Q: What does DD-PBE0 on HSE06 geometries give for the Mn–Sn complex (MnGa–SnGa) in hexagonal GaN (charge 0, spin 5/2, about C1 symmetry, nucleus: Ga with 4 N at 1.90 to 1.98 Å, 3.23 Å from the atom with the most spin, the lower in isotropic coupling's size of 2 such) (remark: the isotropic part lacks core polarization)?
A: The gallium-69 contact hyperfine constant is 9.61 MHz and the b(⁶⁹Ga) (axial hf term, A∥ = a + 2b) is 0.67 MHz.

Task: estimate the HSE06 result for the C–Sn complex (CO–SnGa) in beta-Ga<sub>2</sub>O<sub>3</sub> (C2/m, #12) (charge 0, spin 1/2, on the Ga site with 6 O at a mean 2.00 Å and the O site with 3 Ga at a mean 1.87 Å, about Cs symmetry, nucleus: Ga with 3 O at 1.86 to 1.89 Å and 1 C at 1.87 Å, 1.87 Å from the atom with the most spin, mean of 2 alike) (remark: this charge is never the stable one; the isotropic part lacks core polarization).
Answer: gallium-69 contact hyperfine constant -170 MHz and b(⁶⁹Ga) (axial hf term, A∥ = a + 2b) 5.71 MHz

Task: estimate the HSE06 result for the Si–Te complex (SiGa–TeP) in cubic GaP (charge +1, spin 1/2, about C3v symmetry, nucleus: Ga with 4 P at 2.36 to 2.37 Å, 7.74 Å from the atom with the most spin, mean of 6 alike) (remark: this charge is never the stable one; rough, as it's sensitive to the k-mesh; the isotropic part lacks core polarization).
Answer: gallium-69 contact hyperfine constant 13.8 MHz and b(⁶⁹Ga) (axial hf term, A∥ = a + 2b) 0.51 MHz

Q: What does PBEsol on HSE06 geometries give for Ga on As's site next to N on As's site in zinc-blende GaAs (F-43m) (charge +1, spin 1/2, about C1 symmetry, nucleus: Ga with 3 Ga at 2.46 to 2.56 Å, part of the defect and with the most spin) (remark: the isotropic part lacks core polarization)?
A: The gallium-69 contact hyperfine constant is -25.2 MHz and the b(⁶⁹Ga) (axial hf term, A∥ = a + 2b) is 63.4 MHz.